PBE+D3(BJ) run on WSSe (space group Cm), free-standing 2D crystal, 1 layer finished: m_h* (harmonic average over directions) = 0.469 m_0
non-SCC DFTB+LJ (tight binding) run on BN (space group P-6m2) (remark: doubtful) finished: m_h* (harmonic average over directions) = 0.948 m_0
PBE+D3(BJ) run on As4S3Se3 (space group Cm), sheet, 2 layers (remark: doubtful) finished: m_h* (harmonic average over directions) = 0.409 m_0
LDA run on BaSrTiSnO6 (space group Pmmm) finished: m_h* (harmonic average over directions) = 1.087 m_0